First-principles data

[LDA (VWN)] VMoS₄, sheet: density of states within about 0.2 eV of the Fermi energy = 0.542 states/eV per atom
[PBE+SOC] CoTiNi₂Ge₄ (Pm, #6), (100) biaxial strain, ε = +2%: density of states within about 0.2 eV of the Fermi energy = 0.524 states/eV per atom
[LDA] Ag2CuSn (Pmm2), +1% biaxial strain in the (001) plane (remark: doubtful: the k-mesh, or the interpolation on it, may be too coarse): density of states within about 0.2 eV of the Fermi energy = 0.269 states/eV per atom
[MS2] Pb₃Ge₅ (C222, #21): density of states within about 0.2 eV of the Fermi energy = 0.469 states/eV per atom
[PBE+D3(BJ)] NiNbS4 (P-6m2): density of states within about 0.2 eV of the Fermi energy = 0.543 states/eV per atom
[PBEsol] WGa2B2 (Imm2) (remark: doubtful): density of states within about 0.2 eV of the Fermi energy = 0.044 states/eV per atom
[PBEsol] Mg₂Cu₃Au (R-3m, #166): density of states within about 0.2 eV of the Fermi energy = 0.432 states/eV per atom
[optB86b-vdW] Pt₂Si₃C₃Sn₂ (P3m1, #156): density of states within about 0.2 eV of the Fermi energy = 0.287 states/eV per atom
[r2SCAN] SrNi₂Ge₂ (I4/mmm, #139): density of states within about 0.2 eV of the Fermi energy = 0.599 states/eV per atom
[GFN1-xTB (tight binding)] Nb₂Se₅ (I4/mmm, #139), under 3 GPa pressure (remark: doubtful: it relaxed to a cell whose proportions differ from the given one's by over 8%): density of states within about 0.2 eV of the Fermi energy = 0.850 states/eV per atom
[LDA] Fe₃Pb₂ (R-3m, #166): density of states within about 0.2 eV of the Fermi energy = 0.627 states/eV per atom, spin polarization ratio near the Fermi energy = -16.16 %, maximum local spin moment = 2.289 μ_B
[vdW-DF-cx] Pt₃TeSe₅ (P3m1, #156) (remark: doubtful: the average over energy may be far from the value at the Fermi level itself, and can even change the other way): density of states within about 0.2 eV of the Fermi energy = 0.293 states/eV per atom
[LDA] Mo₃Ru₃P₂ (Pm, #6), under 4 GPa pressure: density of states within about 0.2 eV of the Fermi energy = 0.773 states/eV per atom
[optB88-vdW] Sr₂SnPbO₆ (P4/mmm, #123) (remark: doubtful): density of states within about 0.2 eV of the Fermi energy = 0.046 states/eV per atom
[r2SCAN] β-mercury (I4/mmm, #139) (remark: doubtful: it relaxed to a cell whose proportions differ from the given one's by over 8%): density of states within about 0.2 eV of the Fermi energy = 0.187 states/eV per atom, average vF = 10.36 10⁵ m/s, Hill shear modulus = 3.23 GPa, isotropic Young's modulus in the Voigt–Reuss–Hill (VRH) scheme = 9.14 GPa, elastic stiffness c11 = 19.61 GPa, elastic stiffness c12 = 16.23 GPa [expt.: Hg (solid, R-3m): Young's modulus = 27.4 GPa (83 K)]
[r2SCAN] Ru₉Pt (P-6m2, #187), (10-10) biaxial strain, ε = -1.5%: density of states within about 0.2 eV of the Fermi energy = 0.821 states/eV per atom, mean biaxial stress (tension positive) = -10.46 GPa
[RPBE+D3] zinc-blende gallium bismuthide: density of states within about 0.2 eV of the Fermi energy = 0.109 states/eV per atom, Hill shear modulus = 20.16 GPa, isotropic Young's modulus in the Voigt–Reuss–Hill (VRH) scheme = 51.48 GPa, elastic stiffness c11 = 55.62 GPa, elastic stiffness c12 = 29.82 GPa, elastic stiffness c44 = 27.20 GPa
[PBE] CdHfO3 (Pm-3m) (remark: doubtful): density of states within about 0.2 eV of the Fermi energy = 0.059 states/eV per atom
[LDA] PdCuAuAl (F-43m, #216), under 5 GPa pressure: density of states within about 0.2 eV of the Fermi energy = 0.310 states/eV per atom, average vF = 11.21 10⁵ m/s
[PBEsol] HfTaNb2C4 (C2/m), -3% biaxial strain in the (001) plane: density of states within about 0.2 eV of the Fermi energy = 0.316 states/eV per atom, ΔE vs. the undeformed cell = 48.50 meV per atom, mean biaxial stress (tension positive) = -23.35 GPa
[PBEsol] Co₆PtNi (P-6m2, #187) (remark: doubtful: the cell isn't fully relaxed): density of states within about 0.2 eV of the Fermi energy = 0.697 states/eV per atom, spin polarization ratio near the Fermi energy = -53.26 %, maximum local spin moment = 1.689 μ_B
[rev-vdW-DF2] WReSe₄ (P-6m2, #187), keeping the WReS₄ lattice: density of states within about 0.2 eV of the Fermi energy = 0.462 states/eV per atom
[WC] FeCoPd (P3m1, #156): density of states within about 0.2 eV of the Fermi energy = 1.184 states/eV per atom, average vF = 2.464 10⁵ m/s, spin polarization ratio near the Fermi energy = -72.43 %, maximum local spin moment = 2.807 μ_B
[WC] A15 trivanadium silicide (Pm-3n, #223): density of states within about 0.2 eV of the Fermi energy = 1.478 states/eV per atom
[WC] TaSi₂CGe₂ (P3m1, #156), under 12 GPa pressure (remark: doubtful: the cells may differ in a second way, such as a distortion that only some of them made, so their differences needn't come from the stated change): density of states within about 0.2 eV of the Fermi energy = 0.308 states/eV per atom
[SCAN] Hf2GeO3 (P-6m2): density of states within about 0.2 eV of the Fermi energy = 0.590 states/eV per atom
[LDA] InGa4P2Sb3 (R3m): density of states within about 0.2 eV of the Fermi energy = 0.037 states/eV per atom
[PBE] Pb2TiNbO6 (P4/mmm), at 10 GPa: density of states within about 0.2 eV of the Fermi energy = 0.221 states/eV per atom
[PBE] SiSb (P63/mmc) (remark: doubtful): density of states within about 0.2 eV of the Fermi energy = 0.154 states/eV per atom, average vF = 5.956 10⁵ m/s
[LDA] HfMoS₅ (I4mm, #107), keeping the VMoS₅ lattice: density of states within about 0.2 eV of the Fermi energy = 0.493 states/eV per atom
[r2SCAN] Li₃Ag₃Sn₂ (R3m, #160), ε_[1-100] = -0.5%, uniaxial: density of states within about 0.2 eV of the Fermi energy = 0.244 states/eV per atom, ΔE vs. the undeformed cell = -0.251 meV per atom, uniaxial stress (tension positive) = 0.142 GPa
[optB88-vdW] Ni3Ag3Sn2 (Pmm2): density of states within about 0.2 eV of the Fermi energy = 0.621 states/eV per atom